crystal; symmetry; case; functional; remark; result
Ti2NbWCo4Al4; Cm; -; r2SCAN meta-GGA; -; density of states within about 0.4 eV of the Fermi level 0.628 states/eV per atom
Fe3Zn; R-3m; spins ferromagnetic; WC; -; "density of states within about 0.4 eV of the Fermi level 0.957 states/eV per atom; spin polarisation near the Fermi level -53.12 %; largest spin moment on one atom 2.599 μB"
Sr2Ta3O8; C2/m; -; DFT-LDA; doubtful: a missing or small moment may come from starting with too little spin, or none; density of states within about 0.4 eV of the Fermi level 0.350 states/eV per atom
VMo2PtSe8; P2/m; -; r2SCAN+rVV10; -; "density of states within about 0.4 eV of the Fermi level 0.477 states/eV per atom; spin polarisation near the Fermi level 26.97 %; largest spin moment on one atom 1.599 μB"